DFT results

When F on O's site next to Sc on Hf's site in monoclinic HfO2 (space group P21/c) (charge -1, spin 1/2, on the O site with 3 Hf at a mean 2.08 Å, about C1 symmetry, nucleus: Hf with 7 O at 2.04 to 2.24 Å, 3.54 Å from the atom with the most spin) is calculated with hybrid DFT (HSE06), the ∫(ρ↑ − ρ↓) dV over the atom's Voronoi cell is 0.010 electrons and the integrated d spin density inside the atomic PAW sphere is 0.010 electrons.